Relaxed structures from a DFT study of W on Si's site at the Si core of the 90° Shockley partial in SiC (F-43m)

They can include metastable forms and reference structures, such as a clean host or a free molecule. Learned potentials proposed many of the starting structures, and made any amorphous part.

The defect in the dipole's cell (C288Si287W, net moment 2 μB), relaxed in r2SCAN:
576
Lattice="15.0888 -15.1411 0.0158 16.9147 15.1411 -0.0209 0 0 12.3218" pbc="T T T"
C 12.054 -10.418 0.011
Si 13.836 -9.78 0.01
C 8.446 -7.879 0.018
C 13.826 -7.885 0.007
Si 15.61 -7.254 0.006
C 15.651 -5.364 0.006
C 20.929 -5.38 0.005
Si 22.702 -4.787 0.022
Si 6.606 -4.665 0.015
Si 12.105 -4.72 0.004
Si 17.438 -4.732 0.003
C 22.755 -2.901 0.024
C 27.843 -2.919 0.007
C 6.431 -2.771 0.007
C 12.226 -2.827 0.004
C 17.547 -2.843 0.001
Si 2.86 -2.19 0.011
Si 14.057 -2.199 0.004
C 2.6 -0.302 0.03
C 14.302 -0.315 0.004
Si 0.799 0.323 0.003
Si 5.977 0.412 0.01
C 16.28 2.212 -0.002
C 27.265 2.157 0.006
Si 18.081 2.844 -0.006
Si 29.041 2.828 -0.006
Si 12.818 2.889 -0.002
C 18.154 4.735 0
C 23.549 4.685 0.029
C 12.863 4.757 0.004
Si 25.352 5.332 0.005
Si 14.626 5.374 0.002
Si 19.95 5.358 0.005
C 9.338 7.238 -0.004
C 14.634 7.252 0.005
C 19.967 7.256 0.003
Si 11.102 7.848 0.019
Si 16.398 7.887 0
Si 21.756 7.894 0.008
C 11.08 9.711 0.047
C 16.36 9.773 -0.004
C 21.731 9.796 -0.003
Si 12.826 10.353 0.005
Si 18.124 10.41 -0.007
C 18.02 12.299 -0.015
Si 14.467 12.906 -0.018
Si 10.905 0.471 0.125
Si 23.544 2.758 0.065
Si 24.524 -2.325 0.17
C 25.056 -0.501 0.606
Si 8.784 0.475 1.144
C 26.589 -0.495 1.316
C 13.048 -12.937 1.547
C 14.736 -10.406 1.549
C 20.023 -10.355 1.533
Si 16.503 -9.77 1.548
C 16.492 -7.883 1.546
C 21.775 -7.881 1.537
Si 12.934 -7.258 1.55
Si 23.546 -7.295 1.549
Si 18.262 -7.248 1.544
C 18.296 -5.367 1.544
Si 20.07 -4.752 1.545
Si 9.391 -4.701 1.531
Si 14.781 -4.73 1.548
C 20.155 -2.868 1.54
Si 16.709 -2.203 1.54
C 22.174 -0.381 1.489
C 16.942 -0.317 1.527
Si 18.766 0.313 1.498
Si 30.167 0.31 1.511
C 3.247 2.236 1.534
C 13.647 2.218 1.54
C 18.962 2.201 1.528
C 8.445 2.309 1.463
Si 15.425 2.85 1.54
Si 20.796 2.807 1.533
Si 4.965 2.92 1.519
Si 10.194 2.937 1.522
C 15.494 4.736 1.542
C 20.847 4.712 1.543
C 26.244 4.666 1.54
C 10.217 4.788 1.536
Si 6.693 5.403 1.506
Si 11.986 5.376 1.543
Si 17.274 5.369 1.54
C 17.289 7.259 1.541
C 22.668 7.256 1.55
Si 13.745 7.87 1.547
Si 19.07 7.893 1.54
C 13.711 9.747 1.548
C 19.038 9.789 1.536
Si 15.459 10.393 1.537
Si 20.817 10.437 1.536
C 15.365 12.279 1.524
Si 17.101 12.93 1.525
C 16.879 14.822 1.519
Si 14.808 -12.296 1.55
Si 11.133 -9.809 1.553
C 11.135 -7.894 1.55
Si 7.545 -7.227 1.56
C 12.976 -5.356 1.551
C 23.543 -5.447 1.558
C 7.556 -5.291 1.55
Si 25.292 -4.84 1.625
C 3.8 -2.808 1.564
C 9.534 -2.8 1.555
C 14.896 -2.838 1.551
Si 21.928 -2.272 1.553
Si 26.964 -2.331 1.555
Si 11.4 -2.158 1.554
Si 5.574 -2.123 1.571
C 11.759 -0.299 1.589
C 5.302 -0.239 1.614
Si 13.505 0.329 1.559
Si 3.458 0.351 1.567
Si 26.267 2.727 1.552
Si 22.654 5.332 1.568
C 11.987 7.239 1.556
C 25.263 -2.997 1.714
C 24.383 2.108 1.657
Si 23.921 0.233 1.869
C 9.088 -0.284 2.891
Si 8.624 -2.112 3.046
C 29.273 -0.338 3.011
Si 21.343 0.27 3.019
Si 27.398 0.263 2.964
Si 7.574 2.945 3.01
C 7.577 4.8 3.039
C 15.707 -12.926 3.09
Si 17.456 -12.283 3.093
C 12.05 -10.426 3.09
C 17.391 -10.399 3.088
Si 13.833 -9.785 3.088
Si 19.145 -9.754 3.082
C 8.444 -7.884 3.098
C 13.826 -7.89 3.088
C 19.13 -7.883 3.083
Si 15.61 -7.257 3.086
Si 20.895 -7.273 3.079
Si 10.245 -7.246 3.093
C 15.652 -5.367 3.086
C 20.906 -5.416 3.084
C 10.276 -5.331 3.09
Si 22.671 -4.846 3.091
Si 12.097 -4.713 3.095
Si 17.437 -4.734 3.083
Si 6.654 -4.631 3.092
C 22.679 -3.02 3.089
C 27.845 -2.906 3.102
C 12.207 -2.814 3.115
C 17.545 -2.846 3.081
C 6.65 -2.661 3.085
Si 2.852 -2.195 3.093
Si 14.05 -2.195 3.099
Si 19.333 -2.222 3.077
C 2.608 -0.304 3.09
C 14.302 -0.31 3.111
C 19.551 -0.334 3.056
Si 0.811 0.324 3.072
Si 10.861 0.345 3.089
Si 16.109 0.324 3.086
C 11.012 2.234 3.059
C 16.286 2.212 3.077
C 21.659 2.158 3.096
C 27.24 2.162 3.065
C 5.815 2.36 3.065
Si 18.088 2.842 3.073
Si 29.03 2.816 3.061
Si 12.788 2.852 3.075
C 12.844 4.732 3.083
C 18.159 4.736 3.078
C 23.546 4.683 3.129
Si 25.352 5.328 3.087
Si 9.34 5.395 3.071
Si 14.617 5.361 3.081
Si 19.957 5.361 3.082
C 9.337 7.249 3.081
C 14.627 7.242 3.085
C 19.977 7.267 3.08
Si 11.106 7.844 3.101
Si 16.394 7.882 3.081
Si 21.772 7.91 3.085
C 11.09 9.696 3.129
C 16.357 9.769 3.077
C 21.763 9.835 3.075
Si 12.825 10.356 3.094
Si 18.12 10.407 3.074
C 18.014 12.296 3.068
Si 14.461 12.915 3.056
Si 6 0.51 3.209
Si 23.532 2.759 3.186
Si 24.359 -2.349 3.267
C 23.846 -0.514 3.731
Si 8.098 0.509 4.246
C 22.307 -0.501 4.404
C 26.731 -0.382 4.548
C 8.433 2.318 4.546
C 13.034 -12.941 4.623
Si 14.803 -12.302 4.628
C 14.732 -10.411 4.629
C 20.025 -10.36 4.629
Si 11.151 -9.788 4.633
Si 16.501 -9.773 4.627
C 11.147 -7.884 4.63
C 16.489 -7.887 4.626
C 21.777 -7.88 4.62
Si 12.941 -7.254 4.628
Si 18.259 -7.252 4.623
Si 23.546 -7.286 4.636
Si 7.545 -7.23 4.638
C 12.984 -5.359 4.628
C 18.291 -5.374 4.624
C 23.545 -5.431 4.644
C 7.553 -5.297 4.634
Si 20.064 -4.766 4.622
Si 9.373 -4.672 4.63
Si 14.786 -4.732 4.627
C 20.142 -2.892 4.62
C 3.804 -2.828 4.623
C 14.905 -2.843 4.629
C 9.415 -2.741 4.638
Si 21.911 -2.329 4.611
Si 26.958 -2.274 4.632
Si 16.712 -2.204 4.623
Si 5.575 -2.14 4.627
C 16.944 -0.318 4.621
Si 3.41 0.338 4.645
Si 13.439 0.338 4.646
Si 18.746 0.317 4.603
Si 30.146 0.307 4.571
C 3.248 2.232 4.621
C 13.636 2.22 4.62
C 18.95 2.207 4.617
Si 15.423 2.846 4.617
Si 20.776 2.822 4.621
Si 26.337 2.806 4.638
Si 4.973 2.913 4.618
Si 10.191 2.898 4.596
C 15.492 4.734 4.621
C 20.84 4.723 4.627
C 26.279 4.711 4.623
C 10.213 4.764 4.607
Si 22.647 5.344 4.649
Si 6.696 5.4 4.591
Si 11.981 5.367 4.625
Si 17.274 5.366 4.619
C 11.985 7.233 4.638
C 17.289 7.256 4.62
C 22.665 7.263 4.631
Si 13.746 7.865 4.627
Si 19.069 7.888 4.62
C 13.714 9.739 4.628
C 19.036 9.782 4.614
Si 15.459 10.395 4.616
Si 20.814 10.426 4.614
C 15.363 12.284 4.603
Si 17.102 12.931 4.603
C 16.879 14.823 4.584
Si 25.301 -4.829 4.683
C 25.277 -2.977 4.739
Si 11.312 -2.158 4.656
C 5.157 -0.278 4.678
C 11.576 -0.272 4.692
C 24.556 2.142 4.741
Si 24.987 0.258 4.954
C 7.821 -0.284 5.96
Si 21.517 0.261 6.048
Si 8.322 -2.138 6.097
C 19.639 -0.336 6.102
C 29.354 -0.341 6.126
Si 27.563 0.262 6.082
C 21.691 2.16 6.138
C 5.868 2.259 6.143
Si 7.583 2.934 6.099
C 7.576 4.789 6.126
Si 9.342 5.385 6.146
C 18.026 12.299 6.146
Si 14.465 12.906 6.143
C 15.703 -12.927 6.169
Si 17.452 -12.283 6.17
C 12.055 -10.421 6.172
C 17.391 -10.396 6.167
Si 13.836 -9.782 6.171
Si 19.144 -9.739 6.161
C 8.445 -7.879 6.179
C 13.828 -7.888 6.169
C 19.136 -7.866 6.162
Si 15.612 -7.256 6.167
Si 20.906 -7.254 6.16
Si 10.246 -7.246 6.167
C 15.654 -5.366 6.167
C 20.929 -5.381 6.166
C 10.281 -5.333 6.156
Si 22.702 -4.787 6.183
Si 6.602 -4.692 6.174
Si 12.1 -4.72 6.164
Si 17.44 -4.733 6.164
C 22.755 -2.901 6.184
C 27.842 -2.919 6.168
C 6.524 -2.8 6.168
C 12.21 -2.828 6.163
C 17.552 -2.844 6.161
Si 2.871 -2.193 6.171
Si 14.048 -2.199 6.164
Si 19.346 -2.22 6.153
C 2.606 -0.306 6.19
C 14.298 -0.315 6.163
Si 0.802 0.322 6.163
Si 16.097 0.324 6.152
Si 6.043 0.364 6.174
C 16.279 2.212 6.158
C 27.264 2.157 6.166
C 11.069 2.343 6.153
Si 18.081 2.844 6.155
Si 23.544 2.758 6.226
Si 29.041 2.826 6.155
Si 12.822 2.896 6.16
C 18.153 4.735 6.161
C 23.549 4.685 6.19
C 12.865 4.762 6.166
Si 25.352 5.333 6.166
Si 14.628 5.376 6.163
Si 19.95 5.357 6.166
C 9.339 7.239 6.157
C 14.635 7.254 6.166
C 19.967 7.256 6.163
Si 11.103 7.849 6.18
Si 16.399 7.888 6.161
Si 21.756 7.891 6.168
C 11.08 9.712 6.208
C 16.361 9.774 6.157
C 21.731 9.793 6.158
Si 12.825 10.353 6.166
Si 18.126 10.41 6.154
Si 24.524 -2.325 6.331
Si 10.913 0.497 6.298
C 25.055 -0.501 6.767
Si 8.81 0.506 7.326
C 26.588 -0.495 7.477
C 9.42 -2.734 7.604
C 22.174 -0.381 7.65
C 8.444 2.319 7.625
C 13.048 -12.938 7.707
Si 14.809 -12.296 7.71
C 14.736 -10.407 7.709
C 20.026 -10.362 7.688
Si 11.133 -9.809 7.712
Si 16.503 -9.77 7.707
C 11.136 -7.895 7.707
C 16.493 -7.884 7.706
C 21.775 -7.88 7.697
Si 12.935 -7.259 7.708
Si 23.546 -7.295 7.71
Si 7.547 -7.227 7.722
Si 18.262 -7.248 7.704
C 12.978 -5.358 7.706
C 18.297 -5.367 7.704
C 23.543 -5.447 7.719
C 7.553 -5.292 7.712
Si 20.071 -4.752 7.706
Si 9.374 -4.665 7.671
Si 14.783 -4.732 7.706
C 20.156 -2.868 7.701
C 3.821 -2.809 7.717
C 14.9 -2.839 7.703
Si 21.929 -2.272 7.714
Si 26.964 -2.331 7.716
Si 11.356 -2.154 7.687
Si 16.711 -2.203 7.698
Si 5.607 -2.138 7.731
C 11.758 -0.301 7.75
C 16.943 -0.317 7.685
Si 3.467 0.347 7.72
Si 13.504 0.327 7.719
Si 18.767 0.313 7.658
Si 30.167 0.31 7.671
C 3.253 2.232 7.692
C 13.647 2.218 7.701
C 18.962 2.201 7.689
Si 26.267 2.727 7.713
Si 15.426 2.85 7.701
Si 20.796 2.807 7.694
Si 4.974 2.91 7.673
Si 10.197 2.944 7.685
C 15.495 4.736 7.703
C 20.847 4.712 7.704
C 26.243 4.667 7.701
C 10.217 4.793 7.698
Si 22.654 5.332 7.729
Si 6.693 5.404 7.665
Si 11.987 5.378 7.705
Si 17.275 5.369 7.702
C 11.987 7.241 7.717
C 17.29 7.26 7.702
C 22.668 7.257 7.711
Si 13.746 7.871 7.708
Si 19.071 7.893 7.702
C 13.712 9.747 7.709
C 19.04 9.789 7.697
Si 15.46 10.394 7.697
Si 20.82 10.435 7.697
C 15.365 12.279 7.683
Si 17.101 12.93 7.682
C 16.877 14.821 7.676
Si 25.292 -4.84 7.786
C 5.322 -0.252 7.767
C 24.383 2.109 7.818
C 25.263 -2.997 7.875
Si 23.921 0.233 8.03
C 9.088 -0.272 9.062
Si 27.398 0.263 9.124
C 15.707 -12.925 9.248
Si 17.455 -12.282 9.25
C 12.051 -10.426 9.25
C 17.391 -10.399 9.246
Si 13.834 -9.784 9.248
Si 19.145 -9.754 9.238
C 13.827 -7.89 9.247
C 19.131 -7.883 9.242
Si 15.611 -7.257 9.246
Si 20.895 -7.273 9.24
Si 10.244 -7.242 9.242
C 15.652 -5.367 9.245
C 20.906 -5.416 9.245
C 10.274 -5.321 9.224
Si 12.098 -4.712 9.244
Si 17.438 -4.733 9.243
C 12.21 -2.814 9.241
C 17.545 -2.846 9.24
Si 2.851 -2.194 9.245
Si 14.053 -2.194 9.243
Si 19.333 -2.222 9.238
Si 8.615 -2.098 9.166
C 2.605 -0.303 9.24
C 19.551 -0.333 9.217
C 29.273 -0.338 9.171
Si 0.81 0.324 9.227
Si 16.113 0.325 9.244
Si 21.344 0.27 9.179
C 11.012 2.235 9.221
C 16.287 2.213 9.238
C 27.24 2.163 9.226
C 5.81 2.365 9.226
Si 18.088 2.843 9.234
Si 29.03 2.817 9.221
Si 12.788 2.852 9.237
Si 7.568 2.955 9.17
C 12.845 4.733 9.244
C 18.16 4.737 9.239
C 7.575 4.807 9.2
Si 25.352 5.329 9.249
Si 9.34 5.398 9.234
Si 14.617 5.361 9.243
Si 19.957 5.361 9.244
C 14.627 7.243 9.246
C 9.337 7.251 9.243
C 19.978 7.268 9.242
Si 16.395 7.882 9.242
Si 21.772 7.911 9.247
C 16.357 9.769 9.237
C 21.764 9.836 9.239
Si 18.121 10.408 9.235
C 18.014 12.296 9.222
Si 14.461 12.915 9.216
C 8.445 -7.882 9.259
Si 22.671 -4.846 9.253
Si 6.654 -4.628 9.259
C 22.679 -3.02 9.25
C 27.845 -2.905 9.263
C 6.649 -2.657 9.262
C 14.308 -0.309 9.269
Si 10.866 0.346 9.252
C 21.659 2.159 9.257
Si 23.533 2.759 9.347
C 23.546 4.684 9.29
Si 11.106 7.845 9.263
C 11.09 9.697 9.29
Si 12.825 10.356 9.255
Si 24.359 -2.349 9.428
Si 5.988 0.514 9.364
C 23.846 -0.514 9.892
Si 8.071 0.529 10.396
C 22.307 -0.501 10.565
C 9.52 -2.775 10.698
C 26.732 -0.382 10.709
Si 30.147 0.308 10.731
C 8.427 2.331 10.702
C 16.88 14.825 10.743
C 13.033 -12.94 10.783
Si 14.803 -12.301 10.788
C 14.732 -10.41 10.789
C 20.021 -10.351 10.787
Si 11.151 -9.786 10.791
Si 16.501 -9.773 10.787
C 11.145 -7.88 10.784
C 16.489 -7.886 10.787
C 21.777 -7.879 10.781
Si 12.94 -7.253 10.786
Si 18.259 -7.252 10.783
Si 23.546 -7.285 10.798
Si 7.545 -7.228 10.8
C 12.981 -5.356 10.783
C 18.29 -5.374 10.785
C 23.545 -5.43 10.805
C 7.555 -5.291 10.796
Si 20.064 -4.766 10.784
Si 25.301 -4.828 10.844
Si 9.383 -4.698 10.778
Si 14.785 -4.731 10.785
C 20.14 -2.892 10.782
C 3.783 -2.824 10.776
C 14.902 -2.841 10.783
Si 21.91 -2.328 10.772
Si 26.958 -2.274 10.793
Si 11.371 -2.156 10.79
Si 16.711 -2.203 10.781
Si 5.54 -2.119 10.79
C 5.128 -0.26 10.827
C 11.599 -0.274 10.845
C 16.946 -0.317 10.781
Si 3.391 0.345 10.798
Si 13.45 0.34 10.805
Si 18.747 0.317 10.763
C 3.238 2.238 10.779
C 13.638 2.22 10.78
C 18.951 2.207 10.778
Si 15.424 2.847 10.778
Si 20.776 2.822 10.782
Si 26.337 2.807 10.799
Si 4.96 2.926 10.776
Si 10.187 2.897 10.758
C 15.493 4.734 10.782
C 20.84 4.723 10.788
C 26.279 4.711 10.784
C 10.212 4.763 10.769
Si 22.648 5.344 10.811
Si 6.694 5.402 10.754
Si 11.981 5.366 10.786
Si 17.274 5.366 10.78
C 11.985 7.232 10.799
C 17.288 7.256 10.781
C 22.665 7.263 10.793
Si 13.745 7.864 10.788
Si 19.069 7.889 10.782
C 13.714 9.739 10.788
C 19.034 9.782 10.775
Si 15.459 10.395 10.776
Si 20.812 10.429 10.776
C 15.364 12.284 10.763
Si 17.102 12.932 10.761
C 25.278 -2.976 10.901
C 24.556 2.142 10.902
Si 24.988 0.259 11.115
C 7.705 -0.185 12.11
Si 21.516 0.261 12.209
Si 27.564 0.262 12.243
C 15.7 -12.925 12.331
Si 17.447 -12.28 12.332
C 17.39 -10.394 12.329
Si 19.142 -9.736 12.323
C 19.135 -7.865 12.324
Si 10.249 -7.251 12.327
Si 20.906 -7.253 12.322
C 10.287 -5.343 12.316
Si 19.344 -2.219 12.314
W 8.433 -2.137 12.28
C 19.638 -0.336 12.263
C 29.356 -0.341 12.287
Si 16.099 0.324 12.313
C 21.691 2.16 12.299
C 5.841 2.292 12.305
C 11.063 2.326 12.312
Si 7.575 2.93 12.262
C 7.573 4.788 12.288
Si 9.34 5.383 12.308
